cubic ScF$_{3}$, neutral H in an interstitial position, calculated in a cell of 32 atoms
functional: vdW-DF-cx
total spin moment per cell: 1 μ_B
maximum spin magnetic moment on a single atom: 0.915 μ_B

KBe2BO3F2 (space group R32), neutral B vacancy, 36-atom cell
functional: r²SCAN+rVV10
total spin moment per cell: 3 μ_B
maximum spin magnetic moment on a single atom: 0.798 μ_B

Zr$_{2}$LaNaO$_{6}$ (space group Imm2, no. 44), neutral Na-on-La antisite defect, calculated in a cell of 40 atoms
functional: GGA-PBEsol
total spin moment per cell: 1.973 μ_B
maximum spin magnetic moment on a single atom: 0.179 μ_B

calcite-type GaBO3 (space group R-3c), Zn substituting for B, 1 in 8
functional: PBEsol+U
total spin moment per cell: 1 μ_B
maximum spin magnetic moment on a single atom: 0.177 μ_B